First-principles data

compound; space group; system; method; remark; principal value of A(⁶³Cu) closest to zero [MHz]; principal copper-63 hyperfine component of intermediate magnitude [MHz]; largest-magnitude principal value of the ⁶³Cu hyperfine tensor [MHz]; core spin-polarization contribution to A_iso(⁶³Cu) [MHz]
monoclinic HfO2; P2_1/c; pair made of an interstitial Cu atom and Si replacing Hf, charge +2, spin 1/2, about C1 symmetry, nucleus: Cu with 5 O at 1.91 to 2.24 Å, 1 Si at 2.52 Å and 1 Hf at 2.74 Å, part of the defect and with the most spin; HSE06 hybrid DFT; "transition-metal guests' couplings missed their lab check; much of the isotropic part may be the PAW potential's error; the orbital term is left out, and may be large"; -7.08; -92.8; -852; -207
wurtzite ZnO; P63mc; Cu on Zn's site next to interstitial Li, charge +1, spin 1/2, about C1 symmetry, nucleus: Cu with 4 O at 1.87 to 2.29 Å and 1 Li at 2.41 Å, part of the defect and with the most spin; HSE06 hybrid DFT; "transition-metal guests' couplings missed their lab check; much of the isotropic part may be the PAW potential's error; the orbital term is left out, and may be large"; -55.2; 253; -712; -234